Computed values

Sr3Cu2Ge3(110) surface (Cmcm), 7.9 Å thick by WC (remark: doubtful: it includes the strain energy of another functional's geometry) -> surface energy σ 0.92 J/m^2
Ba3RuSb2O6 (P-3m1) by BLYP (remark: doubtful: it includes the strain energy of another functional's geometry) -> formation energy per atom -1.69 eV per atom
LuRhSn (P31m), point defect Pt_Rh (next to 6 Lu and 3 Sn), 1 of 9 replaced by HSE06 -> density of states within about 0.4 eV of the Fermi energy 0.386 states/eV per atom
Ru6Pt (P-3m1) by PET-OMAD-S (machine-learned potential) -> c44 131.1 GPa, VRH Poisson's ratio 0.279
Pt7Ge (Fm-3m), neutral Pt vacancy (next to 2 Ge and 10 Pt), 32-atom cell by r²SCAN -> density of states within about 0.4 eV of the Fermi energy 0.878 states/eV per atom
BaSbO2Cl (Cmcm) by sX-LDA -> calculated bandgap 3.52 eV
Ba2SeH2 (I4/mmm) by PBE0 -> calculated bandgap 3.68 eV
Rh3Co4 (I4/mmm), point defect Cu_Co (site 2 of 2), 1 of 20 replaced by r²SCAN -> density of states within about 0.4 eV of the Fermi energy 1.041 states/eV per atom, spin polarization P close to the Fermi level -40.42 %, M_tot per cell 47.17 Bohr magnetons, maximum local spin moment 2.011 Bohr magnetons
CsRbPtC2 (P3m1) by MACE-MPA-0 (machine-learned potential) -> G_VRH 13.87 GPa, modulus of elasticity (Hill average) 36.96 GPa, c11 34.72 GPa, c12 20.85 GPa, c13 5.85 GPa, c33 289.5 GPa
Ti2C (Fd-3m) by OFR2 -> density of states within about 0.4 eV of the Fermi energy 0.529 states/eV per atom
Zn2Si3O8 (C2/m) by HSE06 -> calculated largest eigenvalue gap in the neighborhood of the Fermi level 5.348 eV, calculated occupied-unoccupied gap 5.348 eV
HfCo6Ga5(010) surface (Cmmm), 18.3 Å thick by PBEsol -> density of states within about 0.2 eV of the Fermi energy 0.649 states/eV per atom, maximum local spin moment 0.000 Bohr magnetons